Relaxed structures from a DFT study of interstitial O near the interface of amorphous Al2O3 on amorphous In3GaZn2O8

They can include metastable forms and reference structures, such as a clean host or a free molecule. Learned potentials proposed many of the starting structures, and made any amorphous part.

A periodic cell (Al52Ga10In30O159Zn20), relaxed in r2SCAN:
271
Lattice="11 0 0 0 11 0 0 0 26.1985" pbc="T T T"
O 7.538 9.48 0.235
O 0.334 10.07 0.198
In 8.24 3.533 0.381
In 2.544 3.728 0.64
O 5.539 7.165 0.629
Zn 3.607 0.327 0.765
Zn 6.96 0.251 0.81
O 9.222 5.189 1.01
Ga 5.72 5.269 1.044
O 5.965 3.192 1.147
In 3.459 7.443 1.095
In 9.396 9.112 1.061
O 1.308 7.731 1.158
O 3.841 5.208 1.412
In 0.087 6.024 1.416
Zn 0.038 2.403 1.625
O 9.168 2.244 1.69
O 3.267 9.663 1.727
O 3.284 2.023 1.909
Zn 1.33 9.725 1.948
O 1.032 3.956 2.277
O 5.844 0.11 2.414
O 9.432 7.496 2.39
O 8.84 10.533 2.536
O 0.85 0.771 2.563
O 6.518 5.62 2.748
Zn 8.449 5.732 2.713
In 5.321 2.118 2.785
O 3.93 7.241 3.16
Zn 4.091 5.161 3.41
Ga 10.297 0.077 3.517
Ga 2.326 1.526 3.462
Zn 8.851 2.742 3.506
O 0.547 6.488 3.61
O 0.225 9.425 3.613
In 4.271 9.442 3.554
O 7.152 1.969 3.924
O 9.425 4.508 4.016
Ga 10.177 7.724 4.097
In 7.247 10.695 4.119
O 4.687 3.509 4.211
O 6.137 8.917 4.205
O 3.543 0.357 4.26
In 0.622 4.407 4.328
Zn 2.293 7.094 4.265
In 6.379 6.871 4.548
O 10.045 1.53 4.572
O 2.624 5.265 4.821
O 1.768 2.55 4.89
O 8.512 7.118 4.981
O 2.921 8.695 5.187
Zn 1.153 9.466 5.348
O 8.881 10.168 5.475
In 6.317 2.86 5.625
O 6.827 4.976 5.663
O 10.82 8.079 5.884
Zn 4.313 0.486 6.021
O 6.348 0.492 5.969
In 8.926 4.997 6.065
In 3.155 3.861 6.173
O 5.113 6.899 6.237
O 0.072 4.804 6.333
In 9.15 1.051 6.418
Zn 1.221 1.526 6.514
O 4.525 2.348 6.62
O 8.15 2.953 6.738
In 8.846 8.413 6.774
O 1.27 10.597 6.848
Zn 0.333 6.545 7.075
In 3.834 8.239 7.071
Zn 5.842 5.465 7.297
O 10.661 1.783 7.553
O 4.293 10.289 7.592
O 2.13 2.823 7.721
O 9.314 6.446 7.654
O 7.109 8.77 7.846
O 1.725 7.734 7.864
O 4.143 4.691 8.049
In 6.392 10.809 8.021
Ga 0.903 9.448 8.203
O 8.34 0.51 8.287
In 4.02 2.51 8.708
In 7.794 2.749 8.846
O 10.138 9.17 8.802
O 6.799 4.855 8.893
O 5.962 1.736 8.988
In 0.388 3.028 9.004
O 4.294 7.964 9.145
Zn 8.628 5.568 9.285
O 9.485 3.825 9.585
In 6.48 8.043 9.669
Zn 2.209 7.477 9.809
O 1.758 9.639 9.838
In 3.887 10.095 9.803
O 3.184 1.061 9.946
In 4.724 5.247 10.003
In 9.313 10.978 10.027
O 6.013 10.039 10.186
O 10.815 1.363 10.407
O 1.721 3.745 10.428
O 8.431 7.215 10.386
Ga 10.103 8.033 10.359
O 0.458 6.867 10.602
Zn 1.464 0.439 10.677
O 4.556 3.303 10.725
O 8.018 1.499 10.792
O 3.126 6.31 11.062
O 5.92 6.556 11.082
Zn 6.159 2.18 11.18
O 9.856 9.502 11.524
Ga 2.93 2.791 11.56
In 9.45 2.662 11.755
O 7.574 3.783 11.859
In 1.327 5.313 11.885
O 3.723 9.507 11.935
Zn 7.662 6.762 12.197
O 2.1 1.304 12.32
In 4.442 7.48 12.289
Zn 5.673 10.316 12.26
O 10.649 4.087 12.518
O 5.439 1.15 12.635
O 7.66 4.883 12.848
O 6.239 8.535 12.765
O 2.828 4.099 12.858
Ga 9.949 9.021 13.329
O 10.091 1.314 13.353
O 8.685 7.668 13.576
Ga 0.902 1.434 13.675
In 2.524 9.492 13.655
O 0.645 8.419 13.753
O 0.854 5.684 14.035
O 3.395 7.552 14.008
Al 10.922 4.228 14.24
Ga 5.969 1.709 14.292
O 5.549 3.615 14.323
Al 7.257 4.111 14.411
Zn 3.776 4.318 14.426
O 7.73 2.394 14.526
In 7.126 8.702 14.639
O 1.403 10.953 14.61
O 0.95 2.897 14.774
O 6.441 10.676 14.762
O 9.424 9.952 14.871
Al 0.742 7.117 14.965
In 9.19 1.089 15.284
O 9.549 4.44 15.337
O 7.249 5.59 15.458
O 3.124 9.397 15.743
Al 3.652 7.644 15.85
O 4.05 5.776 15.886
O 10.201 7.268 15.889
Al 8.941 5.997 16.032
O 5.64 7.702 15.951
O 5.281 1.548 16.082
O 1.929 6.914 16.222
O 3.024 3.539 16.299
Al 1.879 10.527 16.307
Al 9.779 8.974 16.35
Al 6.219 0.098 16.46
Al 5.733 5.884 16.456
Al 1.252 2.659 16.56
O 8.083 8.471 16.65
O 10.432 2.074 16.75
Al 2.389 5.224 16.703
O 7.924 0.383 16.898
O 2.096 1.156 16.896
O 0.316 9.734 16.946
Al 4.552 2.887 16.996
O 0.691 4.361 17.049
Al 9.79 3.679 17.276
O 5.703 4.221 17.295
O 5.519 9.833 17.443
Al 6.545 8.277 17.527
O 8.886 5.258 17.655
O 8.043 2.944 17.779
O 3.859 7.755 17.877
O 6.594 6.449 18.007
Al 7.258 4.494 18.143
O 2.602 10.275 18.232
Al 7.941 1.315 18.39
Al 4.085 9.406 18.36
O 4.179 2.09 18.506
O 2.563 5.333 18.458
Al 2.541 1.163 18.734
Al 0.835 9.659 18.686
O 1.439 2.616 18.787
Al 2.696 6.991 18.964
O 10.208 3.553 19.131
Al 1.095 4.417 19.063
O 6.459 0.676 19.154
O 1.326 8.047 19.184
O 6.83 8.585 19.281
O 10.14 9.147 19.274
O 9.322 0.961 19.425
O 0.051 5.816 19.45
O 0.788 0.259 19.545
Al 10.88 1.916 19.509
Al 7.204 6.855 19.732
O 7.473 4.783 19.897
Al 9.432 5.086 19.901
Al 10.649 7.49 19.919
Al 5.056 1.602 19.989
O 8.916 6.858 20.055
O 4.519 9.403 20.151
Al 6.364 10.048 20.293
Al 9.461 10.407 20.272
O 3.324 0.924 20.433
O 3.415 6.829 20.564
O 1.822 4.354 20.898
O 5.915 6.446 20.902
O 5.896 2.882 20.984
O 7.952 10.267 21.08
O 0.427 1.95 21.259
Al 6.121 4.684 21.325
Al 4.807 7.816 21.312
O 5.555 0.414 21.385
Al 0.942 0.239 21.452
O 2.054 9.86 21.548
Al 3.771 10.519 21.492
O 9.822 4.672 21.601
Al 2.923 5.536 21.645
O 0.123 7.481 21.635
O 10.402 10.446 21.739
O 6.141 8.839 21.991
Al 1.354 3.137 22.082
O 4.341 4.616 22.213
Al 6.49 1.723 22.308
Al 1.676 8.192 22.392
Al 0.082 5.79 22.505
O 3.598 8.31 22.596
O 8.154 2.315 22.686
Al 7.536 9.614 22.663
O 7.163 4.879 22.835
O 1.858 6.338 22.804
O 2.74 2.447 23.006
Al 8.809 4.127 22.957
O 0.61 4.076 23.33
O 3.962 10.945 23.299
O 0.996 0.456 23.434
Al 10.429 10.025 23.43
Al 4.119 3.433 23.515
O 8.955 8.925 23.473
O 7.007 0.111 23.577
O 5.564 2.417 23.691
O 9.779 5.905 23.75
Al 2.631 0.892 23.881
O 0.723 8.838 23.865
O 4.964 6.445 24.099
Al 6.516 5.774 24.237
Al 4.101 7.914 24.219
Al 8.519 1.52 24.256
Al 9.206 7.395 24.409
Al 5.388 10.806 24.353
O 9.809 0.339 24.572
O 9.321 3.375 24.595
O 7.513 7.128 24.844
O 5.336 9.106 24.832
Al 0.049 3.858 24.961
O 3.977 3.396 25.299
Al 0.513 0.615 25.357
O 2.773 8.04 25.35
O 2.332 0.627 25.558
Al 5.655 2.588 25.591
O 6.56 4.616 25.578
Al 0.983 8.411 25.621
O 7.435 1.796 25.65
O 5.166 0.77 25.831
O 10.23 7.77 25.79
Al 6.504 8.217 25.833
O 0.445 2.341 25.861
O 0.994 4.958 25.971

A periodic cell (Al52Ga10In30O159Zn20), relaxed in r2SCAN:
271
Lattice="11 0 0 0 11 0 0 0 26.1985" pbc="T T T"
O 7.539 9.484 0.235
O 0.323 10.076 0.203
In 8.239 3.529 0.383
In 2.551 3.751 0.641
O 5.546 7.176 0.628
Zn 6.931 0.244 0.799
Zn 3.588 0.34 0.757
O 9.22 5.189 1.005
Ga 5.728 5.282 1.039
O 5.97 3.197 1.145
In 3.466 7.463 1.091
O 1.314 7.745 1.15
In 9.397 9.122 1.059
O 3.851 5.226 1.414
In 0.081 6.045 1.394
Zn 0.044 2.413 1.617
O 9.175 2.241 1.692
O 3.267 9.682 1.729
O 3.288 2.031 1.909
Zn 1.331 9.724 1.951
O 1.042 3.964 2.263
O 5.85 0.106 2.424
O 9.448 7.503 2.384
O 0.861 0.789 2.566
O 8.854 10.522 2.568
O 6.521 5.637 2.75
Zn 8.456 5.741 2.707
In 5.324 2.118 2.776
O 3.934 7.273 3.157
Zn 4.123 5.194 3.415
Ga 10.32 0.094 3.515
Ga 2.338 1.539 3.47
Zn 8.863 2.734 3.512
O 0.567 6.508 3.591
O 0.246 9.444 3.631
In 4.283 9.462 3.553
O 7.154 1.973 3.919
O 9.439 4.508 3.998
Ga 10.201 7.74 4.093
In 7.27 10.708 4.136
O 4.696 3.52 4.198
O 6.144 8.942 4.231
O 3.558 0.375 4.274
In 0.644 4.434 4.3
Zn 2.303 7.122 4.268
O 10.037 1.52 4.594
In 6.418 6.899 4.554
O 2.648 5.286 4.812
O 1.767 2.568 4.892
O 8.546 7.141 4.978
O 2.922 8.724 5.202
Zn 1.166 9.509 5.388
O 8.873 10.187 5.549
In 6.305 2.888 5.599
O 6.857 5 5.654
O 10.858 8.091 5.879
Zn 4.34 0.482 6.036
O 6.379 0.514 5.992
In 8.961 5.002 6.037
In 3.136 3.869 6.17
O 5.112 6.885 6.211
O 0.111 4.852 6.293
In 9.154 1.062 6.465
Zn 1.161 1.589 6.533
O 4.517 2.358 6.609
O 8.113 2.964 6.726
In 8.91 8.427 6.812
O 1.146 10.66 6.893
Zn 0.387 6.568 7.061
In 3.856 8.221 7.074
Zn 5.849 5.468 7.28
O 10.586 2.078 7.471
O 9.348 6.44 7.619
O 4.342 10.252 7.581
O 2.117 2.838 7.749
O 1.764 7.753 7.88
O 7.147 8.743 7.857
O 4.152 4.695 8.027
In 6.452 10.766 7.999
Ga 0.895 9.46 8.243
O 8.365 0.582 8.398
In 3.994 2.506 8.686
In 7.758 2.808 8.806
O 10.149 9.131 8.801
O 6.808 4.851 8.887
O 5.952 1.708 8.962
In 0.378 3.066 9.073
O 4.397 7.921 9.14
Zn 8.603 5.671 9.215
O 9.429 3.938 9.672
In 6.546 8.036 9.712
In 3.966 10.015 9.809
O 3.307 0.971 9.888
Zn 2.168 7.517 9.853
O 1.817 9.61 9.857
In 4.655 5.287 9.977
In 9.295 0.17 10.197
O 6.116 10.054 10.203
O 10.933 1.361 10.291
O 1.743 3.887 10.414
O 8.436 7.224 10.415
Ga 10.076 8.107 10.434
Zn 1.566 0.472 10.608
O 0.426 6.912 10.646
O 4.527 3.309 10.704
O 7.97 1.803 10.871
Zn 5.914 1.81 10.952
O 3.129 6.371 11.078
O 5.955 6.481 11.086
O 9.844 9.623 11.514
Ga 2.903 2.945 11.6
In 9.061 3.302 11.729
In 1.312 5.399 11.912
O 3.887 9.441 11.943
O 2.135 1.402 12.24
Zn 7.735 6.593 12.248
In 4.563 7.414 12.328
Zn 5.81 10.19 12.319
O 10.803 3.793 12.544
O 5.502 1.028 12.607
O 7.856 4.676 12.713
O 6.466 8.429 12.796
O 2.837 4.216 12.914
O 9.357 7.624 13.229
Ga 10.208 9.574 13.387
O 10.307 0.585 13.475
Ga 0.977 1.383 13.636
In 2.731 9.497 13.7
O 0.772 8.632 13.843
O 0.71 5.751 13.95
O 3.515 7.54 14.02
O 5.637 3.54 14.193
Al 10.937 4.209 14.246
O 8.397 7.022 14.221
Ga 6.026 1.663 14.25
Al 7.363 4.072 14.317
O 7.845 2.299 14.362
Zn 3.89 4.276 14.445
O 1.803 0.076 14.61
O 0.891 2.819 14.763
In 7.167 8.71 14.754
O 6.368 10.641 14.774
Al 0.707 7.192 14.919
O 9.236 9.795 14.982
In 9.213 1.004 15.329
O 9.51 4.409 15.264
O 7.171 5.399 15.523
O 3.198 9.341 15.821
O 4.06 5.723 15.89
Al 8.899 6.038 15.883
Al 3.681 7.59 15.871
O 10.272 7.253 15.974
O 5.658 7.651 15.993
O 5.298 1.565 16.06
O 1.947 6.869 16.123
O 3.014 3.501 16.273
Al 1.965 10.517 16.318
Al 6.177 0.09 16.479
Al 5.721 5.821 16.491
Al 9.78 8.895 16.463
Al 1.233 2.626 16.552
Al 2.371 5.196 16.671
O 10.406 2.062 16.754
O 8.092 8.406 16.787
O 7.882 0.383 16.899
O 2.066 1.141 16.949
O 0.338 9.758 16.903
Al 4.528 2.855 17.021
O 0.676 4.337 16.983
Al 9.765 3.703 17.23
O 5.649 4.182 17.375
O 5.522 9.806 17.468
O 8.877 5.275 17.57
Al 6.527 8.225 17.574
O 8.034 2.944 17.752
O 3.856 7.709 17.893
O 6.568 6.402 18.043
Al 7.266 4.506 18.107
O 2.606 10.258 18.245
Al 7.917 1.326 18.385
O 2.529 5.319 18.43
Al 4.076 9.37 18.354
O 4.152 2.036 18.514
Al 0.839 9.661 18.656
Al 2.51 1.15 18.764
O 1.423 2.624 18.797
Al 2.677 6.964 18.968
O 10.193 3.561 19.103
Al 1.076 4.409 19.06
O 6.445 0.672 19.157
O 1.313 8.04 19.156
O 10.128 9.147 19.22
O 6.79 8.542 19.323
O 9.306 0.958 19.411
O 0.045 5.811 19.441
O 0.781 0.259 19.526
Al 10.856 1.922 19.493
Al 7.199 6.815 19.749
O 7.487 4.771 19.887
Al 9.425 5.08 19.893
Al 10.642 7.485 19.898
Al 5.037 1.584 20
O 8.914 6.854 20.054
O 4.501 9.39 20.154
Al 9.448 10.396 20.247
Al 6.347 10.032 20.295
O 3.291 0.919 20.467
O 3.404 6.811 20.563
O 1.811 4.353 20.899
O 5.907 6.42 20.921
O 5.885 2.868 20.986
O 7.944 10.253 21.067
O 0.408 1.945 21.247
Al 6.117 4.663 21.323
Al 4.805 7.803 21.304
Al 0.937 0.235 21.427
O 5.541 0.399 21.387
O 2.035 9.845 21.539
Al 3.754 10.495 21.497
O 9.819 4.664 21.593
O 0.122 7.477 21.615
Al 2.915 5.526 21.654
O 10.396 10.433 21.71
O 6.131 8.831 22.001
Al 1.339 3.128 22.074
O 4.331 4.603 22.222
Al 6.484 1.709 22.307
Al 1.666 8.185 22.384
Al 0.075 5.786 22.492
O 3.592 8.309 22.586
O 8.146 2.31 22.681
Al 7.531 9.608 22.656
O 7.159 4.867 22.834
O 1.848 6.336 22.806
Al 8.805 4.12 22.95
O 2.722 2.441 23.01
O 0.601 4.071 23.323
O 3.947 10.934 23.302
O 0.977 0.445 23.421
Al 10.43 10.032 23.409
Al 4.107 3.418 23.515
O 8.955 8.929 23.465
O 7.001 0.11 23.57
O 5.553 2.402 23.692
O 9.777 5.907 23.74
Al 2.612 0.881 23.87
O 0.714 8.835 23.858
O 4.964 6.453 24.1
Al 6.514 5.776 24.229
Al 4.101 7.923 24.21
Al 8.513 1.521 24.252
Al 5.38 10.812 24.347
Al 9.21 7.399 24.401
O 9.801 0.338 24.563
O 9.313 3.376 24.591
O 7.515 7.131 24.835
O 5.337 9.112 24.831
Al 0.043 3.859 24.955
O 3.975 3.397 25.301
O 2.774 8.053 25.344
Al 0.496 0.617 25.353
O 2.314 0.623 25.549
O 7.43 1.796 25.648
Al 5.654 2.591 25.589
O 6.56 4.622 25.576
Al 0.982 8.419 25.613
O 5.16 0.77 25.833
O 10.231 7.767 25.789
Al 6.508 8.221 25.823
O 0.432 2.341 25.855
O 0.991 4.962 25.963

A periodic cell (Al52Ga10In30O159Zn20, charge -1, net moment 1 μB), relaxed in r2SCAN:
271
Lattice="11 0 0 0 11 0 0 0 26.1985" pbc="T T T"
O 0.383 10.135 0.194
In 8.308 3.505 0.306
O 7.525 9.446 0.254
In 2.53 3.752 0.601
O 5.571 7.109 0.617
Zn 6.903 0.206 0.844
Zn 3.564 0.382 0.776
O 9.265 5.19 0.98
Ga 5.73 5.215 1.06
In 3.493 7.448 1.096
In 9.384 9.142 1.131
O 5.944 3.166 1.155
O 1.344 7.77 1.18
O 3.846 5.209 1.411
In 0.117 6.058 1.444
Zn 0.032 2.496 1.583
O 9.165 2.276 1.716
O 3.277 9.704 1.72
O 3.277 2.075 1.905
Zn 1.339 9.751 1.957
O 1.028 4.029 2.278
O 9.404 7.505 2.443
O 5.836 0.12 2.455
O 0.851 0.85 2.549
O 8.83 10.569 2.572
Zn 8.463 5.711 2.679
In 5.306 2.131 2.823
O 6.537 5.611 2.754
O 3.95 7.273 3.156
Zn 4.088 5.195 3.409
Ga 10.325 0.149 3.483
Ga 2.327 1.59 3.464
Zn 8.838 2.765 3.535
In 4.295 9.504 3.546
O 0.555 6.554 3.629
O 0.216 9.482 3.612
O 7.137 1.991 3.958
O 9.427 4.535 4.026
Ga 10.149 7.753 4.15
O 3.585 0.449 4.247
O 4.688 3.555 4.22
O 6.156 8.938 4.186
In 7.26 10.72 4.183
In 0.63 4.475 4.334
Zn 2.312 7.162 4.276
O 10.003 1.523 4.607
In 6.408 6.895 4.551
O 2.642 5.332 4.833
O 1.754 2.622 4.874
O 8.506 7.152 5.059
O 2.952 8.775 5.169
Zn 1.157 9.49 5.361
O 8.812 10.161 5.609
In 6.317 2.905 5.66
O 6.829 5.013 5.685
O 10.804 8.135 5.901
Zn 4.326 0.536 6.04
O 6.366 0.509 6.019
In 8.936 5.034 6.085
In 3.161 3.923 6.186
O 0.084 4.886 6.326
O 5.205 7.011 6.284
In 9.131 1.059 6.479
Zn 1.183 1.614 6.497
O 4.516 2.4 6.62
O 8.146 2.987 6.763
O 1.222 10.693 6.816
In 8.837 8.433 6.91
Zn 0.362 6.615 7.098
In 3.884 8.321 7.095
Zn 5.877 5.543 7.333
O 10.624 1.943 7.52
O 4.313 10.352 7.591
O 2.117 2.872 7.706
O 9.34 6.459 7.693
O 1.777 7.85 7.76
O 4.18 4.753 8.054
In 6.427 10.758 8.057
O 7.237 8.768 8.229
Ga 0.946 9.537 8.192
O 8.353 0.582 8.389
In 3.982 2.579 8.713
O 10.178 9.244 8.784
O 5.946 1.754 8.908
In 7.79 2.794 8.881
O 6.853 4.829 8.9
In 0.363 3.048 9.058
O 4.25 8.109 9.202
Zn 8.617 5.638 9.312
O 9.465 3.876 9.737
Zn 2.38 7.524 9.696
O 1.765 9.731 9.834
In 3.922 10.125 9.866
O 3.255 1.101 9.997
In 4.855 5.231 10.029
In 9.326 0.066 10.14
O 6.03 10.303 10.243
O 1.851 3.742 10.32
O 0.602 6.885 10.269
Ga 10.266 8.093 10.302
In 6.757 8.279 10.268
O 10.843 1.409 10.408
O 8.663 7.175 10.557
Zn 1.495 0.498 10.683
O 4.616 3.283 10.726
Zn 5.955 1.588 10.903
O 7.969 1.631 10.867
O 3.208 6.326 11.031
O 5.97 6.54 11.096
O 9.992 9.521 11.539
Ga 2.992 2.814 11.587
In 1.408 5.354 11.627
In 9.289 2.846 11.885
O 3.719 9.541 12.011
O 2.099 1.355 12.339
Zn 8.816 6.195 12.339
In 4.505 7.478 12.276
O 0.038 3.757 12.481
O 8.059 4.463 12.566
O 6.293 8.66 12.556
O 5.287 1.286 12.685
O 2.809 4.18 12.83
Zn 5.479 10.398 12.777
O 10.752 5.861 12.877
O 9.992 1.285 13.275
Ga 10.021 9.02 13.353
Ga 0.811 1.442 13.615
O 8.754 7.683 13.568
In 2.475 9.443 13.662
O 0.676 8.271 13.809
O 3.46 7.546 14.019
Ga 5.863 2.122 14.191
O 5.68 3.966 14.181
Al 0.067 4.349 14.178
Al 7.563 4.232 14.253
Zn 3.833 4.604 14.299
O 7.683 2.43 14.481
In 7.118 8.513 14.532
O 6.305 10.436 14.645
O 1.295 10.916 14.555
O 0.802 2.822 14.796
O 1.283 5.398 14.913
O 9.464 9.955 14.864
O 9.464 4.532 14.976
Al 0.804 7.073 15.131
In 9.138 1.095 15.23
O 7.287 5.702 15.35
O 3.143 9.473 15.712
O 5.202 1.6 15.895
O 4.02 5.798 15.878
O 10.21 7.233 15.943
Al 3.682 7.7 15.883
O 5.632 7.693 15.913
Al 8.979 5.931 15.977
Al 6.1 0.081 16.248
O 2.929 3.524 16.3
Al 9.752 8.955 16.336
Al 1.811 10.52 16.26
Al 5.75 5.85 16.364
O 1.984 7.152 16.428
Al 1.171 2.634 16.532
Al 2.257 5.243 16.522
O 8.059 8.498 16.621
O 7.771 0.409 16.776
O 10.32 1.999 16.777
O 2.007 1.129 16.903
Al 4.465 2.889 16.938
O 0.287 9.712 16.955
O 0.51 4.228 17.192
O 5.695 4.183 17.203
O 5.492 9.882 17.391
Al 9.743 3.533 17.491
O 8.849 5.117 17.543
Al 6.514 8.293 17.477
O 7.975 2.86 17.881
O 3.965 7.782 17.893
O 6.604 6.411 17.951
Al 7.22 4.444 18.113
O 2.58 10.251 18.246
O 2.488 5.316 18.332
Al 7.884 1.194 18.35
O 4.18 2.016 18.436
Al 4.1 9.441 18.364
Al 2.51 1.126 18.719
Al 0.823 9.606 18.687
Al 2.695 6.969 18.826
O 1.391 2.545 18.87
Al 1.101 4.372 19.035
O 6.448 0.588 19.213
O 1.314 7.99 19.184
O 6.804 8.562 19.245
O 10.095 3.451 19.297
O 10.132 9.074 19.29
O 9.288 0.849 19.389
O 0.01 5.719 19.517
O 0.751 0.185 19.601
Al 10.844 1.836 19.576
Al 7.189 6.826 19.669
Al 5.039 1.545 19.943
O 7.45 4.752 19.878
Al 10.651 7.423 19.924
Al 9.396 5.029 20.018
O 8.895 6.808 20.047
O 4.519 9.398 20.161
Al 6.366 9.999 20.316
Al 9.461 10.329 20.289
O 3.34 0.887 20.408
O 3.42 6.788 20.462
O 5.864 2.858 20.93
O 1.855 4.298 20.852
O 5.91 6.422 20.862
O 7.955 10.189 21.112
O 0.4 1.899 21.32
Al 6.087 4.672 21.286
Al 4.784 7.783 21.25
O 5.54 0.38 21.433
Al 0.918 0.188 21.49
Al 3.768 10.497 21.506
Al 2.932 5.512 21.562
O 0.115 7.441 21.647
O 2.058 9.837 21.581
O 9.732 4.693 21.745
O 10.386 10.39 21.775
O 6.133 8.777 21.974
Al 1.384 3.103 22.06
O 4.341 4.592 22.174
Al 6.403 1.735 22.252
Al 1.682 8.154 22.391
Al 0.132 5.77 22.551
O 3.612 8.254 22.572
O 8.1 2.144 22.699
O 1.913 6.317 22.749
Al 7.544 9.487 22.673
O 7.13 4.782 22.811
Al 8.69 3.876 22.909
O 2.771 2.4 22.967
O 0.689 4.074 23.297
O 3.937 10.891 23.337
O 0.985 0.416 23.475
Al 4.114 3.427 23.5
O 8.979 8.849 23.496
Al 10.447 9.973 23.468
O 5.556 2.387 23.678
O 7.019 10.954 23.663
Al 2.623 0.886 23.896
O 0.74 8.79 23.883
O 10.154 5.969 24.011
O 4.995 6.382 24.096
Al 8.32 1.192 24.234
Al 6.544 5.704 24.235
Al 4.11 7.84 24.198
Al 5.36 10.727 24.385
Al 9.29 7.37 24.497
O 9.779 0.28 24.583
O 9.273 3.53 24.552
O 7.57 7.05 24.837
O 5.353 9.024 24.823
Al 10.969 4.118 24.893
O 3.987 3.402 25.279
O 2.799 8.027 25.349
Al 0.474 0.714 25.359
O 2.305 0.791 25.583
Al 5.653 2.58 25.6
O 6.57 4.547 25.573
O 7.425 1.748 25.655
Al 1.008 8.445 25.654
O 5.151 0.739 25.83
O 0.337 2.464 25.81
Al 6.539 8.152 25.823
O 10.233 7.859 25.891
O 1.048 5.04 25.976
